Simulation summary

We ran DFT-r2SCAN on Ir segregated to the coincidence interface between Mo(001) and TiN(001) (most stable site, one solute atom per 0.79 nm², matched at 8:9 surface cells, rotated by 45°, TiN strained by -0.7% and -0.7%) (remark: an idealized interface, with no sites tried inside the TiN) and found that its minimum Ir-Ti distance from the solute is 2.42 Å, its minimum Ir-Mo distance from the solute is 2.65 Å, its q_Bader of the Ir solute is -1.50 e, its atomic magnetic moment of the Ir solute, Hirshfeld partitioning is 0.00 μ_B and its Voronoi polyhedral volume of the Ir solute atom is 15.1 Å^3.